{"formula": "AlSn6O8(110) surface", "sg": "F-43m, cubic", "xc": "DFT (r2SCAN)", "E_surf [J m-2]": 0.54}
{"formula": "Na5Mn2AlF12(10-2) surface", "sg": "P2_1/c, monoclinic", "xc": "r²SCAN+U", "E_surf [J m-2]": 0.56}
{"formula": "Sc4SiB4S(10-13) surface", "sg": "P-6m2, hexagonal", "xc": "DFT (r2SCAN)", "E_surf [J m-2]": 1.55}
{"formula": "Al3Si10P3", "sg": "Pmm2", "case": "(142) surface", "xc": "r²SCAN+rVV10", "remark": "may be polar", "E_surf [J m-2]": 1.54}